DFT results

Ba₄Na₄SeS₃F₄ in I4mm by DFT-HSE06 => ΔE_mix vs. P4/nmm BaNaSeF and P4/nmm BaNaSF 2.099 meV/atom